According to PBE, intermetallic TiV (space group P-6m2) has a volume per atom of 15.5 Å³ per atom.
According to r²SCAN, In2GeSiO7 (space group Cm) (-1.5% biaxial strain in the (100) plane) has a calculated smallest valence-to-conduction band gap at the same k-point of 3.270 eV.